We ran RPBE on the (001) surface plane of Co5Ir3P4 [#115] and found that its adsorption energy of atomic nitrogen at the GGA-RPBE level is -0.49 eV. We ran RPBE on the (101) surface plane of LiLaGe [#62] and found that its adsorption energy of atomic nitrogen at the GGA-RPBE level is -1.22 eV. When the (201) surface plane of Th2Ni2In [#127] is calculated with RPBE, the adsorption energy of atomic nitrogen at the GGA-RPBE level is -1.42 eV. When the (311) surface plane of C15 ZrCo2 is calculated with RPBE, the adsorption energy of atomic nitrogen at the GGA-RPBE level is -1.98 eV. When the (11-21) surface plane of h-ZrRuP [#189] is calculated with RPBE, the adsorption energy of atomic nitrogen at the GGA-RPBE level is -1.27 eV. We ran RPBE on the (100) surface of Y2MgGe2 [P4/mbm] and found that its adsorption energy of atomic nitrogen at the GGA-RPBE level is -1.42 eV. When the (100) surface of LaIr2As2 [P4/nmm] is calculated with RPBE, the adsorption energy of atomic nitrogen at the GGA-RPBE level is 0.00 eV, the adsorption energy of atomic oxygen at the GGA-RPBE level is -0.83 eV and the RPBE adsorption energy difference E_ads(N) − E_ads(O) is 0.83 eV. We ran RPBE on the (131) surface of CeNiGa2 [Cmcm] and found that its adsorption energy of atomic nitrogen at the GGA-RPBE level is -0.98 eV. We ran RPBE on the (10-12) surface plane of EuAgBi [#194] and found that its adsorption energy of atomic nitrogen at the GGA-RPBE level is 1.04 eV. When the (101) surface plane of LaRuGa [#62] is calculated with RPBE, the adsorption energy of atomic nitrogen at the GGA-RPBE level is -0.32 eV. We ran RPBE on the (20-1) surface of WAs2 [C2/m] and found that its adsorption energy of atomic nitrogen at the GGA-RPBE level is 0.55 eV, its adsorption energy of atomic oxygen at the GGA-RPBE level is 0.60 eV and its RPBE adsorption energy difference E_ads(N) − E_ads(O) is -0.05 eV. We ran RPBE on the (0001) surface plane of Fe15Ge13 [#166] and found that its adsorption energy of atomic nitrogen at the GGA-RPBE level is 0.25 eV, its adsorption energy of atomic oxygen at the GGA-RPBE level is 0.28 eV and its RPBE adsorption energy difference E_ads(N) − E_ads(O) is -0.03 eV. We ran RPBE on the (001) surface plane of Y2Ru2Al [#71] and found that its adsorption energy of atomic nitrogen at the GGA-RPBE level is -1.19 eV, its energy of adsorption of CO (GGA-RPBE) is -1.92 eV and its RPBE adsorption energy of N relative to that of CO is 0.73 eV. When the (010) surface plane of TbNiGa2 [#63] is calculated with RPBE, the adsorption energy of atomic nitrogen at the GGA-RPBE level is -0.53 eV. We ran RPBE on the (001) surface of TmRuSi [P4/nmm] and found that its adsorption energy of atomic nitrogen at the GGA-RPBE level is -1.12 eV. When the (001) surface plane of Y7Sn3C2 [#139] is calculated with RPBE, the adsorption energy of atomic nitrogen at the GGA-RPBE level is -0.41 eV. We ran RPBE on the (101) surface plane of LaMgSi [#62] and found that its adsorption energy of atomic nitrogen at the GGA-RPBE level is -2.01 eV. We ran RPBE on the (001) surface plane of ThZrSb [#139] and found that its adsorption energy of atomic nitrogen at the GGA-RPBE level is -1.40 eV. When the (001) surface of KSrRu4P4 [Cmmm] is calculated with RPBE, the adsorption energy of atomic nitrogen at the GGA-RPBE level is -0.64 eV. We ran RPBE on the (001) surface plane of LiMgHfPd [#129] and found that its adsorption energy of atomic nitrogen at the GGA-RPBE level is -0.70 eV. When the (100) surface plane of YCoC2 [#38] is calculated with RPBE, the adsorption energy of atomic nitrogen at the GGA-RPBE level is 0.00 eV. When the (011) surface plane of La3Pd4Zn4 [#71] is calculated with RPBE, the adsorption energy of atomic nitrogen at the GGA-RPBE level is -0.46 eV. When the (131) surface plane of Co3Ni2RuP3 [#38] is calculated with RPBE (remark: relaxed again to a volume 9% larger than its try's), the adsorption energy of atomic nitrogen at the GGA-RPBE level is -0.36 eV, the adsorption energy of atomic oxygen at the GGA-RPBE level is -0.07 eV and the RPBE adsorption energy difference E_ads(N) − E_ads(O) is -0.29 eV. When the (111) surface plane of β-WB is calculated with RPBE, the adsorption energy of atomic nitrogen at the GGA-RPBE level is -0.46 eV, the adsorption energy of atomic oxygen at the GGA-RPBE level is -0.56 eV and the RPBE adsorption energy difference E_ads(N) − E_ads(O) is 0.10 eV. When the (100) surface plane of Rh4Ir2P [#123] is calculated with RPBE, the adsorption energy of atomic nitrogen at the GGA-RPBE level is -0.26 eV, the adsorption energy of atomic oxygen at the GGA-RPBE level is 0.34 eV and the RPBE adsorption energy difference E_ads(N) − E_ads(O) is -0.60 eV. We ran RPBE on the (001) surface plane of ThNiBC [#129] and found that its adsorption energy of atomic nitrogen at the GGA-RPBE level is -0.88 eV. When the (100) surface plane of La2Rh2Al [#15] is calculated with RPBE, the adsorption energy of atomic nitrogen at the GGA-RPBE level is -1.13 eV. We ran RPBE on the (100) surface of ZrRu3C [Pm-3m] and found that its adsorption energy of atomic nitrogen at the GGA-RPBE level is -1.49 eV. When the (010) surface of EuNiSi2 [Cmcm] is calculated with RPBE, the adsorption energy of atomic nitrogen at the GGA-RPBE level is -0.63 eV, the adsorption energy of atomic oxygen at the GGA-RPBE level is -1.17 eV and the RPBE adsorption energy difference E_ads(N) − E_ads(O) is 0.54 eV. We ran RPBE on the (11-21) surface plane of YNiIn [#189] and found that its adsorption energy of atomic nitrogen at the GGA-RPBE level is -0.98 eV. We ran RPBE on the (001) surface of TiV2Ru5Ge2 [P4/nmm] and found that its adsorption energy of atomic nitrogen at the GGA-RPBE level is 0.00 eV. When the (11-1) surface plane of Lu2Ru2Al [#15] is calculated with RPBE, the adsorption energy of atomic nitrogen at the GGA-RPBE level is -0.92 eV.